At the r2SCAN+D3(BJ) level, Ta2MoS5Se (space group Cm) shows a lattice parameter a of 5.716 Å, a b lattice parameter of 9.880 Å, a c-axis lattice parameter of 6.416 Å, a calculated density of 6.689 g/cm3, an average nearest-neighbor distance of 2.442 Å and a ∠(a, c) of the conventional cell of 107.2 degrees. According to GGA-PBEsol, L10 VIr (space group P4/mmm) has a N(E) within ~0.4 eV of E_F of 1.071 states/eV per atom.